Simulation summary

Q: What does r2SCAN on HSE06 geometries give for the S$_\text{O}$–v$_\text{O}$ complex in monoclinic HfO$_{2}$ (charge +1, spin 1/2, on the O site with 3 Hf at a mean 2.08 Å and the O site with 3 Hf at a mean 2.08 Å, about C1 symmetry, nucleus: Hf with 6 O at 2.04 to 2.22 Å, with the most spin) (remark: hardly checked against measurements for such a metal; the orbital term is left out, and may be large; the isotropic part lacks core polarization)?
A: The isotropic ¹⁷⁷Hf hyperfine coupling a is 88.3 MHz and the axial ¹⁷⁷Hf hyperfine coupling b (A∥ = a + 2b) is 10.4 MHz.